barium strontium copper oxide (BaSrCu2O4) (Amm2) was studied in r2SCAN meta-GGA, where its B/G ratio equals 2.41, its P-wave velocity V_P equals 5.09 km s⁻¹, its shear wave velocity equals 2.63 km s⁻¹, its v_m equals 2.94 km s⁻¹, its θ_D equals 352 K and its theoretical minimum κ_L equals 0.93 W/m-K.
Within r2SCAN meta-GGA, nickel palladium gold selenide (Ni3Pd2AuSe8) (R3m) (remark: metallic, and in good metals electrons carry most of the heat) is found to have a B/G ratio of 4.52, a P-wave velocity V_P of 4.04 km s⁻¹, a shear wave velocity of 1.67 km s⁻¹, a v_m of 1.89 km s⁻¹, a θ_D of 208 K and a theoretical minimum κ_L of 0.56 W/m-K.
C5H6N10O (P-1) was studied in r2SCAN+rVV10, where its B/G ratio equals 2.10, its P-wave velocity V_P equals 4.35 km s⁻¹, its shear wave velocity equals 2.35 km s⁻¹, its v_m equals 2.62 km s⁻¹, its θ_D equals 374 K and its theoretical minimum κ_L equals 1.2 W/m-K.
ScTi2Pd9 intermetallic (P4/mmm) was studied in r2SCAN meta-GGA (remark: metallic, and in good metals electrons carry most of the heat), where its B/G ratio equals 2.09, its P-wave velocity V_P equals 5.47 km s⁻¹, its shear wave velocity equals 2.95 km s⁻¹, its v_m equals 3.30 km s⁻¹, its θ_D equals 398 K and its theoretical minimum κ_L equals 1.0 W/m-K.
copper zinc indium sulfide (Cu2ZnInS4) (I-42m) was studied in r2SCAN meta-GGA (remark: metallic, and in good metals electrons carry most of the heat), where its B/G ratio equals 2.94, its P-wave velocity V_P equals 4.98 km s⁻¹, its shear wave velocity equals 2.41 km s⁻¹, its v_m equals 2.71 km s⁻¹, its θ_D equals 298 K and its theoretical minimum κ_L equals 0.74 W/m-K.
Within r2SCAN meta-GGA, YAgZn intermetallic (C2/m) (remark: metallic, and in good metals electrons carry most of the heat) is found to have a B/G ratio of 3.52, a P-wave velocity V_P of 3.89 km s⁻¹, a shear wave velocity of 1.77 km s⁻¹, a v_m of 1.99 km s⁻¹, a θ_D of 216 K and a theoretical minimum κ_L of 0.55 W/m-K.
Within r2SCAN meta-GGA, palladium platinum indium germanide (Pd4PtInGe) (P4/mmm) (remark: metallic, and in good metals electrons carry most of the heat) is found to have a B/G ratio of 2.93, a P-wave velocity V_P of 4.56 km s⁻¹, a shear wave velocity of 2.21 km s⁻¹, a v_m of 2.48 km s⁻¹, a θ_D of 292 K and a theoretical minimum κ_L of 0.78 W/m-K.
lanthanum yttrium palladium silicide (LaYPd4Si4) (P4/mmm) was studied in r2SCAN meta-GGA (remark: metallic, and in good metals electrons carry most of the heat), where its B/G ratio equals 2.30, its P-wave velocity V_P equals 5.43 km s⁻¹, its shear wave velocity equals 2.85 km s⁻¹, its v_m equals 3.19 km s⁻¹, its θ_D equals 365 K and its theoretical minimum κ_L equals 0.91 W/m-K.
CoRh2Ge4 (C2/m) was studied in r2SCAN meta-GGA (remark: metallic, and in good metals electrons carry most of the heat), where its B/G ratio equals 2.14, its P-wave velocity V_P equals 4.99 km s⁻¹, its shear wave velocity equals 2.68 km s⁻¹, its v_m equals 2.99 km s⁻¹, its θ_D equals 353 K and its theoretical minimum κ_L equals 0.90 W/m-K.
Within r2SCAN meta-GGA, NbMoSi4 (P2) (remark: metallic, and in good metals electrons carry most of the heat) is found to have a B/G ratio of 1.26, a P-wave velocity V_P of 8.30 km s⁻¹, a shear wave velocity of 5.15 km s⁻¹, a v_m of 5.67 km s⁻¹, a θ_D of 702 K and a theoretical minimum κ_L of 1.8 W/m-K.
Within r2SCAN meta-GGA, Sc2Cu4Ga3Al (P-4m2) (remark: metallic, and in good metals electrons carry most of the heat) is found to have a B/G ratio of 4.00, a P-wave velocity V_P of 4.87 km s⁻¹, a shear wave velocity of 2.11 km s⁻¹, a v_m of 2.38 km s⁻¹, a θ_D of 283 K and a theoretical minimum κ_L of 0.81 W/m-K.
rubidium lanthanum fluoride (RbLaF4) (Pnma) was studied in r2SCAN meta-GGA, where its B/G ratio equals 2.31, its P-wave velocity V_P equals 4.35 km s⁻¹, its shear wave velocity equals 2.28 km s⁻¹, its v_m equals 2.55 km s⁻¹, its θ_D equals 296 K and its theoretical minimum κ_L equals 0.76 W/m-K.
Y2AgAl (Pmma) was studied in r2SCAN meta-GGA (remark: metallic, and in good metals electrons carry most of the heat), where its B/G ratio equals 2.26, its P-wave velocity V_P equals 4.44 km s⁻¹, its shear wave velocity equals 2.34 km s⁻¹, its v_m equals 2.62 km s⁻¹, its θ_D equals 271 K and its theoretical minimum κ_L equals 0.62 W/m-K.
Ta3Cu2N (P4132) was studied in r2SCAN meta-GGA (remark: metallic, and in good metals electrons carry most of the heat), where its B/G ratio equals 2.01, its P-wave velocity V_P equals 5.30 km s⁻¹, its shear wave velocity equals 2.90 km s⁻¹, its v_m equals 3.23 km s⁻¹, its θ_D equals 404 K and its theoretical minimum κ_L equals 1.1 W/m-K.
Within r2SCAN+U, barium iron fluoride (BaFe2F7) (P-1) is found to have a B/G ratio of 2.27, a P-wave velocity V_P of 4.52 km s⁻¹, a shear wave velocity of 2.38 km s⁻¹, a v_m of 2.66 km s⁻¹, a θ_D of 333 K and a theoretical minimum κ_L of 0.91 W/m-K.
CuBSe2 (C2/m) was studied in r2SCAN meta-GGA (remark: metallic, and in good metals electrons carry most of the heat), where its B/G ratio equals 1.77, its P-wave velocity V_P equals 3.65 km s⁻¹, its shear wave velocity equals 2.07 km s⁻¹, its v_m equals 2.30 km s⁻¹, its θ_D equals 259 K and its theoretical minimum κ_L equals 0.62 W/m-K.
C12H12N10O10S2Zn (P-1) was studied in r2SCAN+rVV10, where its B/G ratio equals 2.35, its P-wave velocity V_P equals 3.83 km s⁻¹, its shear wave velocity equals 2.00 km s⁻¹, its v_m equals 2.23 km s⁻¹, its θ_D equals 302 K and its theoretical minimum κ_L equals 0.90 W/m-K.
Within r2SCAN meta-GGA, ZrTa2 intermetallic (P6_3/mmc) (remark: metallic, and in good metals electrons carry most of the heat) is found to have a B/G ratio of 5.47, a P-wave velocity V_P of 3.97 km s⁻¹, a shear wave velocity of 1.52 km s⁻¹, a v_m of 1.72 km s⁻¹, a θ_D of 189 K and a theoretical minimum κ_L of 0.53 W/m-K.
La2Pd12Si7 (P-3) was studied in r2SCAN meta-GGA (remark: metallic, and in good metals electrons carry most of the heat), where its B/G ratio equals 2.72, its P-wave velocity V_P equals 5.18 km s⁻¹, its shear wave velocity equals 2.57 km s⁻¹, its v_m equals 2.89 km s⁻¹, its θ_D equals 340 K and its theoretical minimum κ_L equals 0.90 W/m-K.
C12H6N18ORb2 (C2/c) was studied in r2SCAN+rVV10, where its B/G ratio equals 2.89, its P-wave velocity V_P equals 3.87 km s⁻¹, its shear wave velocity equals 1.88 km s⁻¹, its v_m equals 2.11 km s⁻¹, its θ_D equals 269 K and its theoretical minimum κ_L equals 0.78 W/m-K.
Ca2CrSbO6 (P2_1/m) was studied in r2SCAN+U, where its B/G ratio equals 1.77, its P-wave velocity V_P equals 7.74 km s⁻¹, its shear wave velocity equals 4.40 km s⁻¹, its v_m equals 4.89 km s⁻¹, its θ_D equals 644 K and its theoretical minimum κ_L equals 1.8 W/m-K.
Within r2SCAN+rVV10, BaCaAuSb (F-43m) is found to have a B/G ratio of 2.99, a P-wave velocity V_P of 3.00 km s⁻¹, a shear wave velocity of 1.45 km s⁻¹, a v_m of 1.62 km s⁻¹, a θ_D of 155 K and a theoretical minimum κ_L of 0.34 W/m-K.
ZrCu8In3 intermetallic (R3m) was studied in r2SCAN meta-GGA (remark: metallic, and in good metals electrons carry most of the heat), where its B/G ratio equals 2.42, its P-wave velocity V_P equals 4.73 km s⁻¹, its shear wave velocity equals 2.44 km s⁻¹, its v_m equals 2.74 km s⁻¹, its θ_D equals 333 K and its theoretical minimum κ_L equals 0.90 W/m-K.
BaSiAs3 (P1) was studied in r2SCAN+rVV10 (remark: metallic, and in good metals electrons carry most of the heat), where its B/G ratio equals 2.08, its P-wave velocity V_P equals 3.33 km s⁻¹, its shear wave velocity equals 1.80 km s⁻¹, its v_m equals 2.01 km s⁻¹, its θ_D equals 199 K and its theoretical minimum κ_L equals 0.42 W/m-K.
Within r2SCAN+U+rVV10, cesium sodium iron iodide (CsNaFe2I8) (P-3) is found to have a B/G ratio of 1.95, a P-wave velocity V_P of 2.17 km s⁻¹, a shear wave velocity of 1.20 km s⁻¹, a v_m of 1.33 km s⁻¹, a θ_D of 115 K and a theoretical minimum κ_L of 0.21 W/m-K.
Sr2ZnBiSb (Cmc21) was studied in r2SCAN+rVV10, where its B/G ratio equals 1.72, its P-wave velocity V_P equals 3.27 km s⁻¹, its shear wave velocity equals 1.87 km s⁻¹, its v_m equals 2.08 km s⁻¹, its θ_D equals 194 K and its theoretical minimum κ_L equals 0.38 W/m-K.
Ag5BS4 (Pmmn) was studied in r2SCAN meta-GGA, where its B/G ratio equals 3.53, its P-wave velocity V_P equals 3.75 km s⁻¹, its shear wave velocity equals 1.70 km s⁻¹, its v_m equals 1.92 km s⁻¹, its θ_D equals 216 K and its theoretical minimum κ_L equals 0.57 W/m-K.
Within r2SCAN+rVV10, La2Y2CSb2 (I4/mmm) (remark: metallic, and in good metals electrons carry most of the heat) is found to have a B/G ratio of 2.00, a P-wave velocity V_P of 4.37 km s⁻¹, a shear wave velocity of 2.39 km s⁻¹, a v_m of 2.67 km s⁻¹, a θ_D of 264 K and a theoretical minimum κ_L of 0.56 W/m-K.
Bi2CuAlS5 (Cmc21) was studied in r2SCAN meta-GGA, where its B/G ratio equals 1.53, its P-wave velocity V_P equals 3.05 km s⁻¹, its shear wave velocity equals 1.80 km s⁻¹, its v_m equals 2.00 km s⁻¹, its θ_D equals 212 K and its theoretical minimum κ_L equals 0.47 W/m-K.
Within r2SCAN+rVV10, PdSiSeS2 (C2/m) is found to have a B/G ratio of 2.17, a P-wave velocity V_P of 3.24 km s⁻¹, a shear wave velocity of 1.73 km s⁻¹, a v_m of 1.93 km s⁻¹, a θ_D of 206 K and a theoretical minimum κ_L of 0.48 W/m-K.
Within r2SCAN meta-GGA, CaMg2In3 intermetallic (P6_3/mmc) (remark: metallic, and in good metals electrons carry most of the heat) is found to have a B/G ratio of 3.71, a P-wave velocity V_P of 3.38 km s⁻¹, a shear wave velocity of 1.51 km s⁻¹, a v_m of 1.70 km s⁻¹, a θ_D of 173 K and a theoretical minimum κ_L of 0.41 W/m-K.
FeGa4 intermetallic (Im-3m) was studied in r2SCAN meta-GGA (remark: metallic, and in good metals electrons carry most of the heat), where its B/G ratio equals 1.62, its P-wave velocity V_P equals 5.00 km s⁻¹, its shear wave velocity equals 2.91 km s⁻¹, its v_m equals 3.23 km s⁻¹, its θ_D equals 374 K and its theoretical minimum κ_L equals 0.91 W/m-K.